We ran r²SCAN on tetragonal HfCr$_{3}$N$_{2}$ (hafnium chromium nitride) (P4mm) (remark: doubtful) and found that its average volume per atom is 11.5 A^3/atom. When NaLi2Y3S6 (C2/m) is calculated with vdW-DF-cx, the harmonic average of the effective mass of holes over crystal directions is 0.895 m_0.